Simulation summary

optB88-vdW//rev-vdW-DF2 gives H atom transfer from adsorbed CH2NCH2 to the Al-terminated Ni2Al3(10-11) surface, leaving CH2NCH* (remark: not checked against measurements) a reaction energy for separately adsorbed reactants and products of 0.04 eV.

RPBE//rev-vdW-DF2 gives the elementary step cyclo[CH2CH2CH2CH2CH2CH2]* → cyclo[CH2CH2CH2CH2CH2CH]* + H* on the Rh(100) surface (remark: not checked against measurements) a reaction energy for separately adsorbed reactants and products of 0.38 eV.

rev-vdW-DF2 gives the surface reaction HCOOH_ads → HCOO_ads + H_ads on Ir(211) with 9.1 × 10¹⁴ cm⁻² of preadsorbed CO (supercell area of 1.09 nm²) (remark: not checked against measurements) a reaction energy for separately adsorbed reactants and products of -0.54 eV.

RPBE//rev-vdW-DF2 gives H transfer to the surface (SiH2I2* → SiHI2* + H*) on the Si-terminated Mo3Si(110) slab with a preadsorbed F layer of 14.8 atoms nm⁻² (supercell area of 1.35 nm²) (remark: not checked against measurements; the surface itself rearranges; the layer rearranges into a lower form than its reference; an adsorbed state may be short-lived; it may split as it lands; the layer rearranges into a higher form than its reference, and a lower one may exist; the layer has a lower arrangement that the search missed; may include a further rebuilding of the surface) a reaction energy for separately adsorbed reactants and products of 0.91 eV.

HSE06-D3(BJ)//r2SCAN+rVV10 with a ωB97M-V cluster correction predicts that the reaction O-AlCl2* + N2H4 → O-AlCl(NHNH2)* + HCl (co-reactant's ligand exchange; following O-H* + AlCl3 → O-AlCl2* + HCl; the grafted Al is bonded to one O and one OH of the surface) on (101) surface of α-cristobalite SiO2 with 4.9 Q³ silanols per nm² (cell area 1.63 nm²) (remark: not checked against measurements) has an E(separated products) − E(separated reactants) of 0.65 eV.

r2SCAN+rVV10//rev-vdW-DF2 gives Ni(CH3N(CH2)CH2CH2N(CH3)CH3)Cl2* → NiCl2* + CH3N(CH2)CH2CH2N(CH3)CH3* on the Al/Ni-terminated NiAl(110) surface (remark: this method puts whole depositions too far uphill) a reaction energy for separately adsorbed reactants and products of 0.10 eV.

RPBE//rev-vdW-DF2 gives the reaction Ru(Me-amd)2(CO)2* → Ru(Me-amd)(CO)2* + Me-amd* on Ru(10-15) precovered with 23.6 B per nm² (1.69 nm² cell, Me-amd: N,N'-dimethylacetamidinate) (remark: this method puts whole depositions too far uphill; the search may have missed a lower arrangement of the layer) a reaction energy for separately adsorbed reactants and products of -3.50 eV.

RPBE//r2SCAN+rVV10 gives the reaction H* + H* → H2(g) (recombinative desorption) at two bonded surface atoms (Ga-H and Sb-H) on otherwise clean GaAs(110) surface (1.35 nm² supercell) (remark: not checked against measurements) a reaction energy ΔE_r to the isolated products of -0.45 eV, a reaction energy with products still adsorbed of -0.37 eV and an energy needed to release the adsorbed product into the gas phase of -0.09 eV.

optB88-vdW//rev-vdW-DF2 predicts that the reaction SiH3CH3* → SiH2CH3* + H* on Ni/Si-terminated NiSi(111) precovered with 1.9 (EtCp) per nm² (1.54 nm² cell) (remark: not checked against measurements) has a reaction energy for separately adsorbed reactants and products of -1.34 eV.

r2SCAN+rVV10 predicts that the reaction P-O + H2S → P-SH + H-O of one molecule with one P-O bond in borophosphosilicate glass with a 3:2:14 molar ratio of boron to phosphorus to silicon (model composition Si28B6P4O75) (for one 1.57 Å bond taken as typical, with O (linking 1 P and 1 Si at 123°) displaced from the attacked P (4-fold coordinated by O)) (remark: this method missed its lab check on reaction energies; the glass is a bond-switching model) has a product-state energy with the free molecule plus empty glass as the zero of energy (negative = more stable) of 0.60 eV.

PBE0-D3(BJ) on r2SCAN+rVV10 geometries gives the reaction W-O + HCl → W-Cl + H-O of one molecule with one W-O bond in amorphous WO3 network (one typical bond, r = 1.93 Å, θ(W–O–W) = 109°, nearest neighbors of attacked W: 6 O, of leaving O: 2 W) (remark: the same calculation in r2SCAN+rVV10 missed its lab check on reaction energies; a learned potential made the glass; its cells are open ones, with large voids; the search is unsure in glasses with a metal; the attacked bond doesn't fully break) a product-state energy with the free molecule plus empty glass as the zero of energy (negative = more stable) of 0.15 eV.

r2SCAN+rVV10 predicts that the ligand transfer O* + SiF4 → O-SiF3* + F*, which hands F to a top Zr atom (originally bonded to 6 O) on clean monoclinic ZrO2(-111) surface (1.33 nm² supercell) (remark: not checked against measurements; the ligand ends on another atom) has a ΔE (separated reactants → product, best site) of -2.20 eV.

rev-vdW-DF2 predicts that the reaction Si2H6* → 2 SiH3* on Si-terminated NiSi2(111) precovered with 9.5 Cl per nm² (supercell area of 1.15 nm²) (remark: not checked against measurements; the surface itself rearranges; the layer rearranges into a higher form than its reference, and a lower one may exist) has a reaction energy for separately adsorbed reactants and products of 0.97 eV.

r2SCAN+rVV10 gives the reaction PH2* + H* → PH* + H2(g) (elimination from an adsorbed fragment; the group's H leaves with the other site's H) at neighbouring atoms of two dimers in one row (Ge-PH2 and Ge-H) on otherwise hydrogen-covered germanium (001)-(2×1) surface (2.56 nm² supercell) (remark: not checked against measurements; the path's product lies well above the lowest) a reaction energy ΔE_r to the isolated products of 2.03 eV.

r2SCAN+rVV10//rev-vdW-DF2 gives the reaction NiHCl* + H* → NiCl* + H2* on Ni(111) (remark: this method puts whole depositions too far uphill) a reaction energy for separately adsorbed reactants and products of 1.06 eV.

r2SCAN+rVV10//rev-vdW-DF2 gives the reaction Al(CH3)3* + WOF4* → Al(CH3)3F* + WOF3* on W(110) (remark: this method puts whole depositions too far uphill; a pose with a barely broken bond is lower) a reaction energy for separately adsorbed reactants and products of -0.54 eV.

HSE06-D3(BJ)//r2SCAN+rVV10 predicts that the etch step (*As)(*Br)InBr2 → the surface without it + InBr3(g) (InBr3 leaving; once the site has reacted with 3 Br2) on clean InAs(110) slab (1.57 nm² supercell) (remark: not checked against measurements) has an E_rxn to the isolated products of 1.67 eV.

ωB97M-V//r2SCAN+rVV10 predicts that the reaction O-H* + O-Ti(NMe2)3* → (O)2Ti(NMe2)2* + HNMe2 (later ligand exchange; following O-H* + Ti(NMe2)4 → O-Ti(NMe2)3* + HNMe2; the grafted Ti is bonded to one O and one OH of the surface) on hydroxylated hexagonal La2O3(0001) surface with 10.0 OH/nm² (1.20 nm² supercell) (remark: not checked against measurements; other bonds change too) has a reaction energy ΔE_r to the isolated products of 0.00 eV.

optB88-vdW//rev-vdW-DF2 predicts that the reaction W(CH3)* → W* + CH3* on Si-terminated tetragonal WSi2(112) precovered with 14.5 Si per nm² (supercell area of 1.24 nm²) (remark: this method puts whole depositions too far uphill; the surface itself rearranges; an adsorbed state may be short-lived; the search may have missed a lower arrangement of the layer) has a reaction energy for separately adsorbed reactants and products of -1.05 eV.

optB88-vdW//rev-vdW-DF2 gives the splitting of surface-bound Si2H6 into surface-bound SiH3SiH2 and one hydrogen adatom on the Si termination of C54-TiSi2(111) precovered with C6H6 at an areal density of 1.7 nm⁻² (supercell area of 1.82 nm²) (remark: not checked against measurements; an adsorbed state may be short-lived; it may split as it lands) a reaction energy for separately adsorbed reactants and products of -0.28 eV.

optB88-vdW//rev-vdW-DF2 predicts that the reaction N2* → 2 N* on Al/Cu-terminated θ-CuAl2(101) (remark: not checked against measurements; the surface itself rearranges) has a reaction energy for separately adsorbed reactants and products of -2.72 eV.

RPBE//r2SCAN+rVV10 predicts that the etch step PF3(g) → F (on 1 Al) + PF2 (on 2 Al and 1 O) (PF3 breaking its P-F bond) on pristine (1-102) facet of α-Al2O3 (cell area 1.22 nm²) (remark: not checked against measurements) has a product energy minus the sum of the isolated reactant energies of -0.99 eV.

HSE06-D3(BJ)//r2SCAN+rVV10 with a ωB97M-V cluster correction predicts that the reaction N-H* + N-Zr(C5H5)(NMe2)2* → (N)2Zr(C5H5)(NMe2)* + HNMe2 (later ligand exchange; following N-H* + ZrCp(NMe2)3 → N-Zr(C5H5)(NMe2)2* + HNMe2; the grafted Zr is bonded to one NH of the surface) on (0001)-oriented beta-Si3N4 with surface concentrations of 6.0 NH2/nm2 and 6.0 NH/nm2 (cell area 1.50 nm²) (remark: not checked against measurements; may be largely strain) has a ΔE_rxn (to separated products) of 0.33 eV, a ΔE_rxn to the adsorbed products, prior to product desorption of -0.12 eV and an energy change on desorption of the product molecule (adsorbed → gas) of 0.46 eV.

rev-vdW-DF2 gives the surface reaction SiBr2Cl(ads) → SiBrCl(ads) + Br(ads) on ScSi(010) with mixed Sc/Si termination (c < a < b) (remark: not checked against measurements) a reaction energy for separately adsorbed reactants and products of -1.29 eV.